First-principles data

a-SiO2 with an OH site density of 4.1 sites/nm², MoCl5 adsorbed on a full inhibitor layer of ethanol (bound by EtOH + OH* → C2H5O* + H2O; 3.4 per nm²), less one molecule per cell,, A = 1.45 nm², P = 10 Pa by transition-state theory on HSE06-D3(BJ)//r²SCAN+rVV10 (remark: not checked against measurements; one patch of a glass that a learned potential made; the slab has a lower form; with estimated vibrations) → log10 of the equilibrium fractional coverage by the intact molecule at 400 °C, ignoring reactions -5.6